Computed values

NiCuAl in No. 63, (131)-oriented surface, NSP calculation / r2SCAN / electron work function: 4.88 eV
Y5Au2Si2 in No. 64, (201)-oriented surface / r2SCAN / electron work function: 3.43 eV
Fe2Pd in No. 227, (100)-oriented surface / r2SCAN / electron work function: 4.08 eV
LaCu4Al in No. 65, (100)-oriented surface / r2SCAN / electron work function: 3.71 eV